Simulation summary

compound & space group & theory & result \\
\hline
PdPt2NiGe2 & P3m1 & MACE-MPA-0 (machine-learned potential) & shear modulus (Hill average) 37.35 GPa; Young's modulus (Hill average) 103.1 GPa; elastic constant C11 218.7 GPa; elastic constant C12 148.6 GPa; elastic constant C13 118.3 GPa; elastic constant C33 144.6 GPa \\
Zn2GaBiO6 & R3 & DFT-PBEsol & shear modulus (Hill average) 66.61 GPa; Young's modulus (Hill average) 177.0 GPa; elastic constant C11 293.6 GPa; elastic constant C12 146.3 GPa; elastic constant C13 112.7 GPa \\
BaIrBi2 & Cmcm & PET-OMat-S (machine-learned potential) & shear modulus (Hill average) 15.24 GPa; Young's modulus (Hill average) 41.60 GPa; Poisson's ratio (Hill average) 0.365; longitudinal speed of sound in a polycrystal 2.669 km/s; transverse speed of sound in a polycrystal 1.230 km/s; elastic Debye temperature 131.6 K \\
Hf3Zr3GaBi2 & P-62m & MACE-MPA-0 (machine-learned potential) & shear modulus (Hill average) 53.44 GPa; Young's modulus (Hill average) 136.9 GPa; elastic constant C11 174.2 GPa; elastic constant C12 82.59 GPa; elastic constant C13 73.87 GPa; elastic constant C33 136.1 GPa \\
TlNa2AgO2 & I4/mmm & MACE-MPA-0 (machine-learned potential) & shear modulus (Hill average) 17.78 GPa; Young's modulus (Hill average) 46.12 GPa; elastic constant C11 64.66 GPa; elastic constant C12 14.68 GPa; elastic constant C13 27.51 GPa; elastic constant C33 76.78 GPa \\
PbHgZn2Te2Se2 & P1 & MACE-MPA-0 (machine-learned potential) & shear modulus (Hill average) 8.40 GPa; Young's modulus (Hill average) 22.61 GPa; Poisson's ratio (Hill average) 0.346; longitudinal speed of sound in a polycrystal 2.389 km/s; transverse speed of sound in a polycrystal 1.158 km/s; elastic Debye temperature 122.6 K \\
YNbIr2Sb2 & Pmn21 & PET-MAD-S 1.6 (machine-learned potential) & shear modulus (Hill average) 55.09 GPa; Young's modulus (Hill average) 144.2 GPa; Poisson's ratio (Hill average) 0.308; longitudinal speed of sound in a polycrystal 4.389 km/s; transverse speed of sound in a polycrystal 2.310 km/s; elastic Debye temperature 275.7 K \\
Ba2PbS3 & P-3m1 & PET-OMAD-S (machine-learned potential) & shear modulus (Hill average) 23.83 GPa; Young's modulus (Hill average) 61.23 GPa; elastic constant C11 77.35 GPa; elastic constant C12 27.13 GPa; elastic constant C13 37.82 GPa; elastic constant C33 66.78 GPa \\
Fe4Ir & I4/m & PET-OMat-S (machine-learned potential) & shear modulus (Hill average) 87.64 GPa; Young's modulus (Hill average) 218.1 GPa; elastic constant C11 256.4 GPa; elastic constant C12 70.29 GPa; elastic constant C13 101.4 GPa; elastic constant C33 221.5 GPa \\
AgAlTe2 & Pna21 & MACE-MPA-0 (machine-learned potential) & shear modulus (Hill average) 15.09 GPa; Young's modulus (Hill average) 40.18 GPa; Poisson's ratio (Hill average) 0.331; longitudinal speed of sound in a polycrystal 3.422 km/s; transverse speed of sound in a polycrystal 1.720 km/s; elastic Debye temperature 181.4 K \\
W2Mo5 & I4/mmm & SevenNet-l3i5 (machine-learned potential) & shear modulus (Hill average) 54.64 GPa; Young's modulus (Hill average) 153.9 GPa; elastic constant C11 382.9 GPa; elastic constant C12 228.3 GPa; elastic constant C13 230.9 GPa; elastic constant C33 384.0 GPa \\
ScInS2 & P63/mmc & PET-OMAD-S (machine-learned potential) & shear modulus (Hill average) 30.70 GPa; Young's modulus (Hill average) 77.15 GPa; elastic constant C11 90.55 GPa; elastic constant C12 28.53 GPa; elastic constant C13 32.16 GPa; elastic constant C33 111.3 GPa \\
SrCdS2O8 & R-3 & DFT (r2SCAN) & shear modulus (Hill average) 31.21 GPa; Young's modulus (Hill average) 80.77 GPa; elastic constant C11 115.3 GPa; elastic constant C12 52.97 GPa; elastic constant C13 46.90 GPa \\
BaLaPt & P4/nmm & DFT-PBEsol & shear modulus (Hill average) 8.73 GPa; Young's modulus (Hill average) 24.42 GPa; elastic constant C11 60.22 GPa; elastic constant C12 25.29 GPa; elastic constant C13 32.63 GPa; elastic constant C33 58.40 GPa \\
Co3Au3Sn2 & P-4m2 & MACE-MPA-0 (machine-learned potential) & shear modulus (Hill average) 30.13 GPa; Young's modulus (Hill average) 83.91 GPa; Poisson's ratio (Hill average) 0.392; longitudinal speed of sound in a polycrystal 3.624 km/s; transverse speed of sound in a polycrystal 1.525 km/s; elastic Debye temperature 203.3 K \\
Cs2CdZnF6 & Fm-3m & PET-MAD-S 1.6 (machine-learned potential) & shear modulus (Hill average) 30.74 GPa; Young's modulus (Hill average) 80.30 GPa; elastic constant C11 105.9 GPa; elastic constant C12 50.55 GPa; elastic constant C44 32.99 GPa; Poisson's ratio (Hill average) 0.306 \\